First-principles data

formula; space group; case; functional; result
InGaS2; P21/m; (100) surface, 12.7 Å film; PET-OMat-S (machine-learned potential); surface formation energy 0.08 J/m^2
HfMoN2 (010); Pnma, no. 62; 4.5 Å slab; PBEsol; near-Fermi-level density of states (DOS, window half-width ≈ 0.2 eV) 0.593 states/eV per atom